Calculated properties

Formula	Symmetry	Method	Result	measured
tetragonal sodium ruthenium oxide (Na4RuO4)	#87	r²SCAN	volumetric mass density 3.63 g/cm³; energy relative to competing phases 45 meV/atom; cohesive energy (E_coh) 3.89 eV per atom	-
orthorhombic actinium cobalt oxide (Ac3CoO6)	#36	r²SCAN	volumetric mass density 7.98 g/cm³; energy relative to competing phases 25 meV/atom; cohesive energy (E_coh) 6.28 eV per atom	-
tetragonal GeLi3NaO4	#87	r²SCAN	volumetric mass density 3.14 g/cm³; cohesive energy (E_coh) 4.42 eV per atom	-
1T-SiTe2	-	r2SCAN+D4	volumetric mass density 5.58 g/cm³; energy relative to competing phases 131 meV/atom; DOS at the Fermi level 0.49 per eV per atom	SiTe2 (CdI2 type, P-3m1): density = 4.39 g/cm³ (pycnometry)